First-principles data

With r2SCAN+rVV10, we obtain for a free-standing (111) film of 8 cation layers cut from polar orthorhombic (Pca21) HfO2 (polar axis c, with 4 H2O taken up on each face and 1 × (H⁺ taken off on the positive face and H⁺ added on the negative face) per 45 Å² cell) (remark: not checked against measurements) a mean bond length of O bound to 3 cations (at the polarization's positive face) of 2.12 Å, a mean Bader charge of O bound to 3 cations (at the polarization's positive face) of -1.31 e, a mean bond length of O bound to 4 cations (at the polarization's positive face) of 2.16 Å, a mean Bader charge of O bound to 4 cations (at the polarization's positive face) of -1.33 e, a mean bond length of OH bound to 1 cation (at the polarization's positive face) of 2.10 Å and a mean Bader charge of OH bound to 1 cation (at the polarization's positive face) of -0.68 e.
Calculations on an unsupported 3-cation-layer ZrO₂ (110) slab cleaved from the cubic Fm-3m phase (bare, held to its symmetry) with r2SCAN+rVV10 (remark: not checked against measurements; keeps its phase only while its symmetry is held) yield a mean bond length of O bound to 3 cations (at the surface) of 2.19 Å and a mean Bader charge of O bound to 3 cations (at the surface) of -1.33 e.
With r2SCAN+rVV10, we obtain for a substrate-free Hf₀.₅Zr₀.₅O₂ film 5 cation layers thick, cut parallel to the (1̄11) plane of the monoclinic P21/c crystal (Hf and Zr in alternate planes, with 2 × (O replaced by 2 F) on each face per 44 Å² cell) (remark: not checked against measurements) a mean bond length of O bound to 3 cations (at the face with the higher vacuum level) of 2.07 Å, a mean Bader charge of O bound to 3 cations (at the face with the higher vacuum level) of -1.29 e, a mean bond length of O bound to 4 cations (at the face with the higher vacuum level) of 2.20 Å and a mean Bader charge of O bound to 4 cations (at the face with the higher vacuum level) of -1.36 e.